HLE17 run on Ga2SeTe2 in No. 44 finished: effective mass of electrons = 0.20 mₑ
GGA-PBEsol run on CaZn3SeTe3 in R3m finished: effective mass of electrons = 0.11 mₑ
vdW-DF3-opt2 run on Ba3InO4F in I4/mcm finished: effective mass of electrons = 0.45 mₑ
GGA-PBEsol run on Cs5AgO2Te in P4/mmm finished: effective mass of electrons = 0.49 mₑ
HSE run on Ga5PAs2Sb2 in No. 160 (remark: doubtful: the gap is so narrow that the bands may be inverted) finished: effective mass of electrons = 0.05 mₑ
r²SCAN run on ScIn2AlN4 in R3m finished: effective mass of electrons = 0.43 mₑ
GGA-PBEsol run on LiYAuGa in F-43m finished: effective mass of electrons = 0.59 mₑ
r²SCAN run on SnSiSe3 in No. 148 (remark: doubtful: it relaxed to a cell whose proportions differ from the given one's by over 8%) finished: effective mass of electrons = 0.71 mₑ
r²SCAN run on SbAs3N4O4 in P1 finished: effective mass of electrons = 0.52 mₑ
HLE17 run on SrMgSbH in No. 156 finished: effective mass of electrons = 0.32 mₑ
r²SCAN+D3(BJ)-ATM run on LiAg4Br5 in No. 87 finished: effective mass of electrons = 0.25 mₑ
LDA run on Sc2H2IBr3 in No. 156 finished: effective mass of electrons = 1.26 mₑ
GGA-PBEsol run on titanium orthosilicate in No. 119 (remark: doubtful) finished: effective mass of electrons = 3.62 mₑ
rVV10 run on Ge2Bi2S2Te3 in No. 160 finished: effective mass of electrons = 0.22 mₑ
optPBE-vdW run on Sr3NF3 in No. 221 finished: effective mass of electrons = 0.39 mₑ
r²SCAN run on RbLiTeF6 in No. 149 finished: effective mass of electrons = 1.26 mₑ
SCAN+rVV10 run on KCdSbBr6 in No. 149 finished: effective mass of electrons = 1.02 mₑ
GGA-PBEsol run on YBiO4 in No. 15 finished: effective mass of electrons = 0.31 mₑ
optB88-vdW run on Sb3O4I in P4/mmm finished: effective mass of electrons = 0.20 mₑ
r²SCAN+D3(BJ) run on MgZnSi2P4 in I-4 finished: effective mass of electrons = 0.33 mₑ
PBEsol+D3(BJ) run on Cs2RbKF4 in No. 10 finished: effective mass of electrons = 0.43 mₑ
r²SCAN+SOC run on NaGaSnS4 in No. 82 finished: effective mass of electrons = 0.42 mₑ
r²SCAN run on HgGeF6 in No. 148 finished: effective mass of electrons = 0.56 mₑ
r²SCAN+D3(BJ)-ATM run on Ca5MgS6 in C2/m (remark: doubtful) finished: effective mass of electrons = 0.43 mₑ